First-principles data

HSE06 run on magnesium tin nitride (MgSnN2) (R3m, rhombohedral), (11-20) face, thickness t = 3.4 Å finished: E_vac − E_CBM = 3.88 eV
HSE06@PBE run on CdGeO3 (11-20) surface (R-3c, rhombohedral), thickness t = 7.9 Å finished: E_vac − E_CBM = 5.32 eV
LDA run on corundum-type Ga2O3 (0001) surface, thickness t = 11.2 Å finished: E_vac − E_CBM = 4.23 eV [experimental value: Ga2O3 (C2/m): electron affinity = 4 eV]
r²SCAN run on Ge2TeSe, nanosheet finished: E_vac − E_CBM = 3.34 eV